Simulation summary

compound & case & theory & remark & lower bound on the uptake rate on Cu(111) relative to that on ZrO$_2$ at 150 °C, as log10 & lower bound on the uptake rate on Cu(111) relative to that on ZrO$_2$ at 250 °C, as log10 & lower bound on the uptake rate on Cu(111) relative to that on ZrO$_2$ at 350 °C, as log10 & upper limit of the log10 uptake-rate ratio Cu(111)/ZrO$_2$ at 150 °C & upper limit of the log10 uptake-rate ratio Cu(111)/ZrO$_2$ at 250 °C & upper limit of the log10 uptake-rate ratio Cu(111)/ZrO$_2$ at 350 °C \\
\hline
pristine Cu(111) against hydroxylated m-ZrO$_2$($\bar{1}$11) carrying 4.5 μ-OH per nm² & initial uptake of HfCl4 after the inhibitor 3-hexyne (100 Pa; a layer with a one-molecule gap in each cell wherever it stays), precursor pressure of 10 Pa & transition-state theory on optB88-vdW//r2SCAN+rVV10 (no better than guessing on published processes) & r2SCAN+rVV10 missed its lab check on sticking probabilities; first steps on ideal surfaces, not a film's selectivity; the limits are for a further step that takes 1 s or no time; this approach missed its lab check on selectivity; uptake on ZrO2 is rough & -8.1 & -9.6 & -10.6 & 0.0 & 0.0 & 0.0 \\